DFT results

SiCl4 adsorbed on α-quartz SiO2(0001) with 9.7 geminal silanols per nm², coverage 0.70 per nm², intact
functional: CCSD(T)-corrected RPA+rSE//r2SCAN+rVV10
remark: not checked against measurements
adsorption energy (negative if bound): -0.30 eV